Computed values

According to PBEsol+D3(BJ), orthorhombic InAlPSb (No. 25) (uniaxially strained by -1.2% along [001]) has a lowest ω_opt(Γ) (< 0 if imaginary) of 59.28 cm^-1.
At the PET-OMat-S (machine-learned potential) level, rhombohedral LuOF (No. 166) shows a lowest ω_opt(Γ) (< 0 if imaginary) of 98.87 cm^-1.
At the PET-OMat-S (machine-learned potential) level, L12 PdAu3 (No. 221) shows a lowest ω_opt(Γ) (< 0 if imaginary) of 86.12 cm^-1.
According to PBEsol, tetragonal HfTiO4 (No. 119) (uniaxially strained by +3% along [001]) (remark: doubtful) has a lowest ω_opt(Γ) (< 0 if imaginary) of -60.49 cm^-1.